Crystal & Space group & System & Theory & Result \\
\hline
CuY2RbS4 & Cmcm, No. 63 & - & Boltzmann equation in r2SCAN & κ_l,avg (300 K, phonon BTE, r2SCAN) 3.19 W/(m K) \\
BaSi2B2O8 & P-3c1, No. 165 & temperature: 300 & Boltzmann equation in r2SCAN & κ_l,avg (300 K, phonon BTE, r2SCAN) 4.76 W/(m K); κ_lat along the lowest-conductivity axis (T = 300 K, BTE, r²SCAN) 1.28 W/(m K); κ_L anisotropy (max/min) at 300 K from the r²SCAN phonon BTE 5.09; average phonon linewidth-to-frequency ratio at 300 K from the Boltzmann transport equation with r2SCAN 2.3 %; proportion of κ_L due to wave-like phonon tunnelling at 300 K (Boltzmann equation, r2SCAN) 10 % \\